Simulation summary

When CaNRh (No. 131) is calculated with DFT (r2SCAN), the near-Fermi-level density of states (DOS, window half-width ≈ 0.2 eV) is 0.419 states/eV per atom.

When LiMnPd$_2$ (No. 225) is calculated with LDA (VWN), the near-Fermi-level density of states (DOS, window half-width ≈ 0.2 eV) is 0.310 states/eV per atom, the average band velocity magnitude at E$_F$ is 5.991 10⁵ m/s, the spin polarisation in the vicinity of the Fermi level is -6.10 % and the max. atomic spin moment m$_s$ is 3.747 μB.

When PdPtSi$_2$ (No. 160) is calculated with DFT (PBEsol), the near-Fermi-level density of states (DOS, window half-width ≈ 0.2 eV) is 0.469 states/eV per atom, the average band velocity magnitude at E$_F$ is 4.411 10⁵ m/s and the relative total energy (Fm$\bar{3}$m phase taken as zero) is -19.37 meV/atom.

When AgCo$_7$ (No. 187) is calculated with DFT (r2SCAN), the near-Fermi-level density of states (DOS, window half-width ≈ 0.2 eV) is 0.757 states/eV per atom, the spin polarisation in the vicinity of the Fermi level is -68.46 % and the max. atomic spin moment m$_s$ is 1.851 μB.